{"formula": "C2SiV3", "sg": "No. 194", "case": "(10-10) slab", "xc": "r²SCAN", "ΔE_O* (r2SCAN) [eV]": -1.342}
{"formula": "Zr3Fe4Si4", "sg": "Immm", "case": "(121) surface", "xc": "r²SCAN", "ΔE_O* (r2SCAN) [eV]": -1.93, "ΔE_N* (r2SCAN) [eV]": -1.40, "difference in adsorption energies (N minus O) at the r²SCAN level [eV]": 0.531}
{"formula": "YZr3N4", "sg": "Cmmm", "case": "(201) surface, slab: large", "xc": "r²SCAN", "ΔE_O* (r2SCAN) [eV]": -1.37}
{"formula": "GaMn6V5", "sg": "No. 71", "case": "(001) slab", "xc": "r²SCAN", "ΔE_O* (r2SCAN) [eV]": -2.36, "ΔE_C* (r2SCAN) [eV]": 1.63, "difference in adsorption energies (C minus O) at the r²SCAN level [eV]": 3.99}
{"formula": "TaW3", "sg": "No. 71", "xc": "r²SCAN", "remark": "−2.54 eV and −2.39 eV on other faces", "ΔE_O* (r2SCAN) [eV]": -2.132}
{"formula": "Ti5GeSi2", "sg": "I4/mcm", "case": "(001) surface", "xc": "r²SCAN", "ΔE_O* (r2SCAN) [eV]": -2.999}
{"formula": "B6Y", "sg": "No. 221", "case": "(111) slab", "xc": "r²SCAN", "ΔE_O* (r2SCAN) [eV]": -1.469}
{"formula": "Al3Fe4", "sg": "No. 139", "case": "(001) slab", "xc": "r²SCAN", "ΔE_O* (r2SCAN) [eV]": -1.232}
{"formula": "eta6-Cu5Sn4", "case": "(100) slab, slab: large", "xc": "r²SCAN", "ΔE_O* (r2SCAN) [eV]": 0.307}
{"formula": "InPt5Si", "sg": "No. 123", "case": "(112) slab", "xc": "r²SCAN", "ΔE_O* (r2SCAN) [eV]": 0.244, "ΔE_ads(OOH) at the r²SCAN level [eV]": 3.04, "E_ads(O) − E_ads(OOH) (r²SCAN) [eV]": -2.80}
{"formula": "CoGa2Gd", "sg": "No. 65", "case": "(131) slab", "xc": "r²SCAN", "ΔE_O* (r2SCAN) [eV]": -1.91}
{"formula": "Be2Mo2Ta", "sg": "No. 127", "xc": "r²SCAN", "ΔE_O* (r2SCAN) [eV]": -2.74, "difference in adsorption energies (N minus O) at the r²SCAN level [eV]": 0.054}